First-principles data

formula & space group & case & method & remark & result & observed \\
\hline
WTi₂VC₄ & R3m & - & PET-OMAD-S (machine-learned potential) & without LO-TO splitting & maximum zone-center phonon frequency (no LO-TO splitting) 715 cm⁻¹ & - \\
MgZrPdAg & F4̄3m & neutral silver antisite on the zirconium site (Ag_Zr), 32-atom cell, chemical potentials of the pure elements & r2SCAN & - & defect formation energy 0.86 eV & - \\
Zn₂SeTe & P3m1 & bismuth at the tellurium position (Bi_Te) (site 4 of 4), site fraction 1/12 & r2SCAN & doubtful: the moment doesn't fit the electron count, so bands are partly filled on this k-mesh & calculated width of the largest electronic gap close to E_F 0.409 eV; calculated HOMO-LUMO gap 0.000 eV & undoped ZnSe0.5Te0.5 (alloy, F-43m): band gap 2.3 eV \\
CrSeI & Pmmn & sheet, 2 layers & r2SCAN+rVV10 & doubtful & calculated band gap 0.43 eV & - \\
Ga₇Al₃ & C2/m & - & PET-OMAD-S (machine-learned potential) & doubtful: it relaxed to a cell whose proportions differ from the given one's by over 8% & V/N 17.1 Å3/atom & - \\
Sr₂CaPd₄Sb₃ & C222 & - & r2SCAN-L & - & density of electronic states g(E) within roughly 0.4 eV on either side of the Fermi level 0.456 states/eV per atom & - \\
Ta₅Nb₃C₄ & Cm & - & r2SCAN & - & a 11.29 Å; unit cell dimension b 3.119 Å; c-axis lattice parameter 10.81 Å; lattice angle β of the conventional cell 118.6 ° & - \\
Ge3Si4C3 & Cm & - & r2SCAN & - & density of electronic states g(E) within roughly 0.4 eV on either side of the Fermi level 0.091 states/eV per atom & - \\
Sr₂Pd₄P₃Sb & P4̄m2 & lead at the antimony position (Pb_Sb), site fraction 1/4 & rMS-RPBEl & - & density of electronic states g(E) within roughly 0.4 eV on either side of the Fermi level 0.491 states/eV per atom & - \\
Ti₂NbAl₉ & Immm & - & HSE06 & - & calculated band gap 0.00 eV & - \\
Ca₂BiF & P2₁/c & - & r2SCAN & - & V/N 26.3 Å3/atom & - \\
Hf₅In & P4/mmm & neutral interstitial helium (Heᵢ), 24-atom supercell, In-rich conditions & vdW-DF3-opt2 & doubtful: it includes the strain energy of another functional's geometry & defect formation energy 2.34 eV & - \\
UNi2P2 & I4/mmm & neutral Ni vacancy, 25-atom cell & LDA & - & density of electronic states g(E) within roughly 0.4 eV on either side of the Fermi level 1.412 states/eV per atom; spin polarisation near the Fermi level 35.95 %; net spin magnetisation per cell 6.497 μB; largest atomic spin magnetic moment 1.370 μB & - \\
ZrGa2Al & I-4m2 & (100) surface, 3.9 Å film & MS-B86bl & doubtful: it includes the strain energy of another functional's geometry & surface formation energy 1.63 J/m² & - \\
In₃Al₂As₅ & I4̄m2 & - & r2SCAN & - & a 4.193 Å; c-axis lattice parameter 29.70 Å & - \\
CdZn2S2Te & P3m1 & (11-20) surface, 6.1 Å film & HSE06 & - & calculated E_g (direct) 2.610 eV & - \\
Fe₄Pt₃Pd & P4/mmm & - & PBEsol+DMFT & - & largest paramagnetic-state d-shell local moment at long times 2.696 μB; instantaneous d-shell moment (maximum over sites) 2.882 μB & - \\
(010) YAlN₂ surface & Pna2₁ & 10.5 Å thick film & sX-LDA & - & EA 1.94 eV & - \\
Ca3AuAl3Ge2 & P31m & neutral B interstitial, 27-atom cell & rev-vdW-DF2 & - & density of electronic states g(E) within roughly 0.4 eV on either side of the Fermi level 0.270 states/eV per atom & - \\
Cd3Hg2S5 & Imm2 & - & PET-MAD-S 1.6 (machine-learned potential) & - & V/N 25.7 Å3/atom & - \\
K₂Sc₂Bi₂Se & I4/mmm & neutral selenium vacancy (V_Se), 35-atom cell, chemical potentials of the pure elements & r2SCAN+rVV10+SOC & - & defect formation energy 3.78 eV & - \\
Ga₂TeSe₄ & C2/m & - & LDA & doubtful: the cell and its end members may not have kept one structure & ΔE_mix vs. C2/m Ga₂Se₅ and C2/m Ga₂Te₅ -45.60 meV/atom & - \\
In₄Ga₂P₃Sb₃ & P1 & neutral indium vacancy (V_In) (site 4 of 4), 36-atom supercell & r2SCAN & - & density of electronic states g(E) within roughly 0.4 eV on either side of the Fermi level 0.223 states/eV per atom & - \\
Ti5Mn4Cu & P4/mmm & - & PBEsol & - & V/N 13.0 Å3/atom & - \\